Calculated properties

Hg₃AgY₄ (No. 139); r²SCAN+rVV10; magnetic moment per atom 0.00 Bohr magnetons per atom
GaTiSi (No. 63); PBEsol; magnetic moment per atom 0.00 Bohr magnetons per atom
Rh₅Ni₃ (No. 65); PBEsol; magnetic moment per atom 0.36 Bohr magnetons per atom
WFe₃Li₂O₈ (No. 5); r²SCAN+U; magnetic moment per atom 0.00 Bohr magnetons per atom